Within r2SCAN with semicore states, an O atom (bonded to 1 In and 2 Ga at 1.82 to 2.35 Å) in amorphous InGaZnO4 of low density (4.75 g/cm³) (defect-free, quenched sample 8) (remark: such values missed their lab check; a learned potential made the glass) is found to have a ¹⁷O QCC (C_Q) of 4.84 MHz.
Within HSE06 ΔSCF on r2SCAN+rVV10 geometries, a C atom (bonded to 3 H and N; one of 2 alike) of intact adsorbed HNMe2 on bare MgO (100) substrate (coverage 0.71 per nm²) is found to have a C 1s BE (vs. E_vac of the adsorbate-free surface, one-point calibration to experiment) of 290.93 eV.
Si-alloyed polar Pca2₁ HfO₂ with Si on 6.25% of cation sites ((111) film at 0% biaxial strain, one quasi-random Hf30Si2O64 cell, uniform polarization reversal with the polar and spacer layers swapping roles) was studied in r2SCAN+rVV10 (remark: this method missed its lab check; another path to the same state is lower; real films switch at far lower fields), where its intrinsic coercive field from the maximum slope of the switching path, forward equals 9.1 MV/cm and its intrinsic coercive field for backward switching, from the steepest slope of the energy path equals 9.2 MV/cm.
Within r2SCAN ΔSCF on r2SCAN+rVV10 geometries, a C atom (bonded to O and 2 C, and to Ti of the surface) of intact adsorbed acetone on bare TiN(100) (coverage 0.86 per nm²) (remark: its lab check passed, but had no case like this) is found to have a C 1s core-electron binding energy (CEBE) from E_F on a scale anchored to one measured line of 284.73 eV.